Simulation summary

Within r2SCAN meta-GGA, TiMoN₂ (P3̄m1) (P-3m1 order with 62% unlike pairs) (remark: doubtful: it includes the strain energy of another functional's geometry) is found to have an energy relative to the Cc order of 0.455 meV/atom.
YGaAlN₃ (P2₁) was studied in revPBE (remark: doubtful: it includes the strain energy of another functional's geometry), where its energy relative to the Cc order equals -0.172 meV/atom.
Within PBEsol+D3(BJ), MgZn₃O₄ (Pm) (remark: doubtful: it includes the strain energy of another functional's geometry) is found to have an energy relative to the Cc order of 0.022 meV/atom.
TaNb₂P₃ (C2) was studied in BLYP, where its energy relative to the Cc order equals -0.170 meV/atom.
AlGa₂N₃ (Imm2) was studied in SevenNet-l3i5 (machine-learned potential), where its energy relative to the Cc order equals 0.238 meV/atom.
Within PBEsol+D3(BJ), Cu2SnS3 (Cm) (Cm order) (remark: doubtful: it includes the strain energy of another functional's geometry) is found to have an energy relative to the Cc order of 59.71 meV/atom.
SnSi₂Ge₃ (Cm) (Cm order) was studied in rSCAN (remark: doubtful: it includes the strain energy of another functional's geometry), where its energy relative to the Cc order equals 18.56 meV/atom.
CrMoN₂ (Pnnm) was studied in r2SCAN meta-GGA (remark: doubtful: it includes the strain energy of another functional's geometry), where its energy relative to the Cc order equals 14.73 meV/atom.